* Au2 In1 Sb1(112̄0) slab (R3̄m, no. 166), 4.2 Å thick layer: HISS vacuum work function 4.25 eV
* Hf1 Mo1 Si4(110) slab (P4/mmm, no. 123), 9.1 Å thick layer: r2SCAN vacuum work function 4.17 eV
* Cu1 La1 Ni1 Si2, (100) film, roughly 8 angstroms thick, using the ordered phase's crystallographic axes, outermost copper atoms replaced by zinc: r2SCAN vacuum work function 3.91 eV
* Ta5 W4 Zn1(101) slab (P4/mmm, no. 123), 9.5 Å thick layer: r2SCAN+SOC vacuum work function 3.96 eV
* Hf2MoPtSi2 (Pmn21), (100) surface, 11.1 Å film: r2SCAN+rVV10 vacuum work function 4.13 eV
* Au1 Sn2(001) slab (C2/c, no. 15), 10.7 Å thick layer: HISS vacuum work function 4.41 eV
* Hf1 Mg2 Pt3(101̄0) slab (P3̄m1, no. 164), 7.9 Å thick layer: rev-vdW-DF2 vacuum work function 4.07 eV
* Ga1 La1 Pd2(112̄0) slab (R3̄m, no. 166), 13.1 Å thick layer: HISS vacuum work function 3.69 eV